Simulation summary

| crystal | case | theory | remark | CBM depth below vacuum [eV] |
|---|---|---|---|---|
| germanium(II) telluride (GeTe) | 2D sheet, biaxial in-plane strain ε = +0.5% | GGA-PBEsol | - | 3.46 |
| SbBiSe2Te | 2D sheet | GGA-PBEsol | doubtful | 4.39 |
| GeBi2S2Te2 | sheet | GGA-PBEsol | doubtful | 5.22 |
| SnSb2Te4 | 2D sheet | HSE06@PBE | - | 3.98 |
| MoWS4 | 2D sheet, +4.5% in-plane uniaxial strain perpendicular to the shortest lattice vector, other dimensions fixed | GGA-PBE | - | 4.48 |
| Sn3C5 | 2D sheet | GGA-PBEsol | doubtful | 4.12 |
| tungsten(IV) sulfide (WS2) | 2D sheet | PBE0@PBE | - | 3.14 |
| GeSb2Se2Te2 | 2D sheet, +1.5% uniaxial strain along the shortest lattice vector | HSE06@PBE | doubtful | 5.41 |
| zirconium(II) iodide (ZrI2) | 2D sheet | DFT-LDA | - | 3.86 |
| WMoSe4 | 2D sheet, uniaxial strain εyy = +2.25%, y in-plane and ⊥ shortest lattice vector | HSEsol | - | 3.85 |
| In2SeS | 2D sheet | optB88-vdW | - | 4.64 |
| diarsenic triselenide (As2Se3) | 2D sheet, biaxial in-plane strain ε = +2.4% | PBE+D3 | - | 3.78 |
| MoSSe | 2D sheet | GGA-PBEsol | doubtful | 4.32 |
| WSe2 | sheet | GGA-PBEsol | - | 3.49 |
| boron antimonide (BSb) | 2D sheet, biaxial in-plane strain ε = +1.2% | r2SCAN meta-GGA | - | 4.24 |
| scandium sesquitelluride (Sc2Te3) | 2D sheet, +1% uniaxial strain along the shortest lattice vector | HSE06 hybrid DFT | - | 4.44 |